In₂Ga₃P₄As in No. 8, pressurized to 4 GPa
functional: vdW-DF-cx
remark: doubtful
conduction-band effective mass: 0.09 m0

Ca₂MgO₃ in No. 164
functional: r²SCAN
conduction-band effective mass: 0.69 m0

wurtzite AlP in P63mc
functional: DFT-LDA
conduction-band effective mass: 0.31 m0

CO2-III in Cmce
functional: DFT-LDA
conduction-band effective mass: 1.65 m0